C on O's site near the interface of amorphous SiO2 on amorphous InGaZnO4 (model 2), 6.6 Å into the amorphous InGaZnO4 from interface 1 by HISS (remark: one site in one model; shallow levels aren't counted; includes a wider rearrangement of the stack) -> stable charge state at the VBM of amorphous InGaZnO4 4 e, q(E_F = E_CBM), a-InGaZnO4 -2 e